DFT results

Formula & Symmetry & Functional & Density of states within about 0.2 eV of the Fermi energy [states/eV per atom] \\
\hline
Ni3Cu3Sn2 & R3m & DFT (PBE) & 0.476 \\